DFT results

At the HSE06 level, tetragonal Nb<sub>4</sub>N<sub>3</sub> (at the r2SCAN equilibrium geometry) shows a ρ₀λ product along a (constant mean free path approximation) of 9.44 ×10⁻¹⁶ Ω m², a resistivity–mean free path product for transport along c, constant-λ approximation of 15.1 ×10⁻¹⁶ Ω m² and a constant-mean-free-path ρλ (harmonic mean over the three principal axes) of 10.8 ×10⁻¹⁶ Ω m². At the LAK level, L12 Ir<sub>3</sub>Zr (Pm-3m) (remark: not checked against measurements) shows a ρ₀λ product (constant mean free path approximation) of 8.73 ×10⁻¹⁶ Ω m². According to r2SCAN + SOC, PbAl<sub>5</sub>Ba<sub>5</sub> (P-6m2) (at the r2SCAN equilibrium geometry) has a ρ₀λ product along a (constant mean free path approximation) of 45.6 ×10⁻¹⁶ Ω m², a resistivity–mean free path product for transport along c, constant-λ approximation of 49.3 ×10⁻¹⁶ Ω m² and a constant-mean-free-path ρλ (harmonic mean over the three principal axes) of 46.8 ×10⁻¹⁶ Ω m². According to LAK, PdSc<sub>2</sub> (Fd-3m) (at the r2SCAN equilibrium geometry) (remark: it has a gap, or nearly one, in some functional, so may be no metal) has a ρ₀λ product (constant mean free path approximation) of 41.0 ×10⁻¹⁶ Ω m². At the LAK level, α-Hf (at the r2SCAN equilibrium geometry) shows a ρ₀λ product along a (constant mean free path approximation) of 15.2 ×10⁻¹⁶ Ω m², a resistivity–mean free path product for transport along c, constant-λ approximation of 13.0 ×10⁻¹⁶ Ω m² and a constant-mean-free-path ρλ (harmonic mean over the three principal axes) of 14.4 ×10⁻¹⁶ Ω m². At the LAK level, SrNi3Ge2 (P63/mmc) (r2SCAN structure) shows a ρ₀λ product along a (constant mean free path approximation) of 9.11 ×10⁻¹⁶ Ω m², a resistivity–mean free path product for transport along c, constant-λ approximation of 129 ×10⁻¹⁶ Ω m² and a constant-mean-free-path ρλ (harmonic mean over the three principal axes) of 13.2 ×10⁻¹⁶ Ω m². At the LAK level, Pt<sub>2</sub>SrAs<sub>2</sub> (P2<sub>1</sub>/c) (structure optimized with r2SCAN, axes chosen so that a > c > b) shows a constant-mean-free-path ρλ (harmonic mean over the three principal axes) of 21.4 ×10⁻¹⁶ Ω m². According to r2SCAN, Rh<sub>3</sub>LaSi<sub>2</sub> (P6/mmm) (remark: not checked against measurements; the lattice has imaginary phonons at 295 K in one or more functionals) has a ρ₀λ product along a (constant mean free path approximation) of 41.4 ×10⁻¹⁶ Ω m², a resistivity–mean free path product for transport along c, constant-λ approximation of 8.29 ×10⁻¹⁶ Ω m² and a (ρ₀λ)_avg, average over transport directions, constant mean free path of 17.8 ×10⁻¹⁶ Ω m². At the r2SCAN + SOC level, Mg<sub>2</sub>BaGe<sub>2</sub> (I4/mmm) (at the r2SCAN equilibrium geometry) shows a ρ₀λ product along a (constant mean free path approximation) of 65.0 ×10⁻¹⁶ Ω m², a resistivity–mean free path product for transport along c, constant-λ approximation of 60.7 ×10⁻¹⁶ Ω m² and a constant-mean-free-path ρλ (harmonic mean over the three principal axes) of 63.5 ×10⁻¹⁶ Ω m². At the r2SCAN + SOC level, CuLi<sub>2</sub>As (P6<sub>3</sub>/mmc) (at the r2SCAN equilibrium geometry) shows a ρ₀λ product along a (constant mean free path approximation) of 48.5 ×10⁻¹⁶ Ω m², a resistivity–mean free path product for transport along c, constant-λ approximation of 165 ×10⁻¹⁶ Ω m² and a constant-mean-free-path ρλ (harmonic mean over the three principal axes) of 63.4 ×10⁻¹⁶ Ω m². At the HSE06 level, Al<sub>6</sub>Fe (Cmcm) (crystal structure from r2SCAN, cell edges b, a, c in order of increasing length) shows a ρ₀λ product along a (constant mean free path approximation) of 61.9 ×10⁻¹⁶ Ω m², a product of bulk resistivity and electron mean free path for current along b, with constant mean free path of 15.2 ×10⁻¹⁶ Ω m², a resistivity–mean free path product for transport along c, constant-λ approximation of 17.9 ×10⁻¹⁶ Ω m² and a constant-mean-free-path ρλ (harmonic mean over the three principal axes) of 21.8 ×10⁻¹⁶ Ω m². At the r2SCAN + SOC level, Ni<sub>4</sub>YB (P6/mmm) (at the r2SCAN equilibrium geometry) shows a ρ₀λ product along a (constant mean free path approximation) of 24.9 ×10⁻¹⁶ Ω m², a resistivity–mean free path product for transport along c, constant-λ approximation of 9.27 ×10⁻¹⁶ Ω m² and a constant-mean-free-path ρλ (harmonic mean over the three principal axes) of 15.9 ×10⁻¹⁶ Ω m². According to r2SCAN + SOC, D019 SnMg<sub>3</sub> (at the r2SCAN equilibrium geometry) has a ρ₀λ product along a (constant mean free path approximation) of 12.7 ×10⁻¹⁶ Ω m², a resistivity–mean free path product for transport along c, constant-λ approximation of 9.81 ×10⁻¹⁶ Ω m² and a constant-mean-free-path ρλ (harmonic mean over the three principal axes) of 11.6 ×10⁻¹⁶ Ω m². According to PBEsol, Ir<sub>3</sub>MgSi<sub>7</sub> (R-3c) (at the r2SCAN equilibrium geometry) has a ρ₀λ product along a (constant mean free path approximation) of 26.8 ×10⁻¹⁶ Ω m², a resistivity–mean free path product for transport along c, constant-λ approximation of 26.6 ×10⁻¹⁶ Ω m² and a constant-mean-free-path ρλ (harmonic mean over the three principal axes) of 26.8 ×10⁻¹⁶ Ω m². According to r2SCAN + SOC, δ-ZrH2 (Fm-3m) (r2SCAN structure) (remark: the lattice has imaginary phonons at 295 K in one or more functionals) has a ρ₀λ product (constant mean free path approximation) of 14.3 ×10⁻¹⁶ Ω m². According to PBEsol, Ga<sub>12</sub>PdLu<sub>4</sub> (Im-3m) (at the r2SCAN equilibrium geometry) has a ρ₀λ product (constant mean free path approximation) of 29.3 ×10⁻¹⁶ Ω m².